Simulation summary

Task: estimate the r²SCAN+rVV10 result for Fe substituting for Mo (next to 4 Mo, 1 Ta and 3 Ti) in Ti3TaMo8 (Immm) (1 in 24).
Answer: substitution energy 0.72 eV

Q: What does HSE12s give for a (10-10)-oriented hexagonal PtSiZr surface (P6₃mc) (thickness t = 14.6 Å) (remark: doubtful: it includes the strain energy of another functional's geometry)?
A: The surface energy is 2.31 J/m².

Task: estimate the rSCAN result for substitutional tantalum on the niobium site (site 3 of 4) in orthorhombic Al₃C₄Nb₈Ru (Imm2) (12.5% Ta-doped).
Answer: density of states within about 0.4 eV of the Fermi level 0.393 states/eV per atom

When undoped SiO2 (amorphous, fused silica) is measured, the band gap is 9.0 eV (298 K).
Task: estimate the DSH result for substitutional iron on the silicon site (site 4 of 4) in triclinic silicon dioxide (P1) (substitution level 1/8) (remark: doubtful).
Answer: computed widest gap near the Fermi level 4.959 eV

Task: estimate the HSE result for the (010) surface of BaMnF4 (Cmc21) (22.6 Å film) (remark: not the ground state).
Answer: net moment 0.83 μB per atom

Q: What does r²SCAN-L give for tetragonal Al₃Co₃Ti₂ (P4mm)?
A: The density of states within about 0.4 eV of the Fermi level is 0.630 states/eV per atom.

Task: estimate the HSE result for a (010)-oriented monoclinic BBa₂Ge₂Ir₂ surface (C2/m) (thickness t = 4.3 Å).
Answer: work function 3.67 eV

Q: What does HISS give for a two-dimensional crystal of monoclinic CrMnSe₄ (P2/m) (1L)?
A: The net moment is 0.89 μB per atom.

Q: What does HSE give for a (010)-oriented orthorhombic AgSSrTe₂Y surface (Cmcm) (thickness t = 21.4 Å)?
A: The mean distance to the nearest neighbour is 2.756 Å, the distance between the film's outermost nuclei is 19.80 Å and the shortest distance between two atoms is 2.575 Å.

Q: What does HSE give for a (100)-oriented tetragonal Al₂LaPd₅ surface (I4/mmm) (thickness t = 6.2 Å) (remark: doubtful)?
A: The density of states within about 0.2 eV of the Fermi level is 0.281 states/eV per atom.

Q: What does HISS give for a (11-20)-oriented trigonal F₆InMnV surface (P312) (thickness t = 11.0 Å)?
A: The ionization potential is 6.68 eV.

Task: estimate the GGA-PBEsol result for tetragonal Pb₃SeSn₂Te₄ (I4/mmm).
Answer: bulk modulus 46 GPa

Task: estimate the r²SCAN+SOC result for substitutional yttrium on the strontium site (site 1 of 2) in orthorhombic Bi₂O₇Sr₂ (Imma) (substitution level 1/8).
Answer: substitution energy -2.52 eV

Task: estimate the LDA result for substitutional iron on the gallium site in tetragonal Ga₂S₂Te (I4₁md) (substitution level 1/16) (remark: doubtful: it includes the strain energy of another functional's geometry).
Answer: substitution energy 1.81 eV

Task: estimate the optPBE-vdW result for a neutral vacancy on the cadmium sublattice (site 1 of 2) in monoclinic Cd₂PbSe₃ (C2/c) (vs. pure elements, 36 atoms/cell) (remark: doubtful: it includes the strain energy of another functional's geometry).
Answer: defect formation energy 1.70 eV

Task: estimate the PET-OMat-S (machine-learned potential) result for a (100)-oriented tetragonal Al₂CaGa₂ surface (P4/nmm) (thickness t = 8.6 Å).
Answer: surface energy 0.66 J/m²